Computed values

At the r2SCAN+rVV10 with HSE06 band edges level, CeO$_2$(110) grown on SrTiO$_3$(110) shows a valence band offset (CeO$_2$ relative to SrTiO$_3$) of -0.01 eV and a conduction band offset (CeO$_2$ relative to SrTiO$_3$) of 0.13 eV.
According to r2SCAN, a film of TaB on 6H-SiC(0001) has an interfacial energy of 2.50 J/m2.
At the dielectric-dependent PBE0 level, a Zn$_{0.9}$Al$_{0.1}$O$_{1.05}$/GaN stack (remark: a learned potential made the glass) shows a computed gate dielectric bandgap of 3.342 eV.
According to r2SCAN+rVV10 with dielectric-dependent hybrid r2SCAN band edges, InGaP$_2$(001) [zincblende (100)] grown on ZnSnAs$_2$(100), fit 4 (remark: not checked against measurements) has a valence band offset (InGaP$_2$ relative to ZnSnAs$_2$) of -0.52 eV and a conduction band offset (InGaP$_2$ relative to ZnSnAs$_2$) of 0.75 eV.